First-principles data

We ran hybrid DFT (HSE06) on interstitial W in diamond cubic Si (Fd-3m) (neutral) (remark: from a small supercell, whose images affect the defect strongly) and found that its distance from W to Si (the 4 nearest Si) is 2.44 Å, its stretching force constant between W and Si (the 4 nearest Si) is 6.7 eV/Å², its distance from W to Si (the 5th to 10th nearest Si) is 2.74 Å and its stretching force constant between W and Si (the 5th to 10th nearest Si) is 3.1 eV/Å².

When W on Ge's site in zinc-blende GeSi (F-43m) (ordered model, neutral, 2 unpaired electrons) is calculated with hybrid DFT (HSE06) (remark: from a small supercell, whose images affect the defect strongly), the distance from W to Si (the 4 nearest Si) is 2.44 Å and the stretching force constant between W and Si (the 4 nearest Si) is 10.4 eV/Å².

We ran DFT (r2SCAN) on interstitial W in 4H-SiC (P6<sub>3</sub>mc) (4H structure, charge-neutral) and found that its distance from W to Si (the 4th to 6th nearest Si) is 2.45 Å and its stretching force constant between W and Si (the 4th to 6th nearest Si) is 5.5 eV/Å².